## PbSnGeSi (Pmm2, orthorhombic)
PET-OMAD-S (machine-learned potential) results
energy of mixing from Sn2GeSi and Pb2GeSi in the Pmm2 structure: 11.56 meV/atom